First-principles data

When the H_i defect in B2Nb (space group P6/mmm, hexagonal) (under 1 bar of H2, if no compound forms) is calculated with r²SCAN (remark: not checked against measurements; the real crystal is probably full of vacancies, unlike this ideal one), the log10 of the solubility in H atoms per host atom (100 °C) is -35.9, the log10 of the solubility in H atoms per host atom (400 °C) is -21.5 and the log10 of the solubility in H atoms per host atom (800 °C) is -14.8.